| crystal | symmetry | case | theory | remark | result |
|---|---|---|---|---|---|
| α-cristobalite SiO2(101) with 4.9 single silanols per nm² | - | etch step (*NH)2(*O)SiF + HF(g) + H2O(g) → (*NH)2SiF2 + *OH + H2O(g) (HF breaking the Si-O back bond, with H2O as the proton's relay; NH in place of two of the site's O neighbours), 1.63 nm² cell | HSE06-D3(BJ)//r2SCAN+rVV10 with a CCSD(T) cluster correction | not checked against measurements | co-adsorption energy of the two reactant molecules (negative if bound) -1.10 eV; overall reaction energy (isolated reactants to isolated products) 0.02 eV; relative energy of the adsorbed product state (separated reactants = 0) -0.67 eV; energy required to desorb the volatile reaction product 0.70 eV |
| Cl loss from Nb(CH3)3Cl2* to give Nb(CH3)3Cl* and Cl* on the Si-terminated (10-12) facet of NbSi2 already carrying 5.2 I adatoms per nm² | - | lateral cell area: 1.53 nm² | r2SCAN+rVV10//rev-vdW-DF2 | the same calculation in rev-vdW-DF2 missed its lab check on clean surfaces' barriers; the surface itself rearranges; the layer rearranges into a higher form than its reference, and a lower one may exist | transition-state energy relative to the adsorbed reactant 1.95 eV; transition-state energy relative to the gas-phase reactant 1.27 eV |
| Rh(Me-amd)(CO)2 adsorbed on Rh(111) precovered with 1.9 Me-amd per nm² | - | 1.57 nm² cell, Me-amd: N,N'-dimethylacetamidinate | rev-vdW-DF2 | - | net adsorbate charge (Bader partitioning of the electron density) -0.79 e; work function shift upon adsorption -0.07 eV; highest harmonic vibrational frequency of the adsorbate 3082 cm^-1 |
| TiSi2 | #63 | bromine trapped by the titanium vacancy, vacancy creation plus Br insertion beside 8 Si, HBr dissociating to supply Br and give off H2, removed Ti at the pure element's chemical potential | RPBE on rescaled r2SCAN geometries | not checked against measurements | solution energy E_sol excluding zero-point energy 7.31 eV; solution energy E_sol with r²SCAN ZPE 7.32 eV |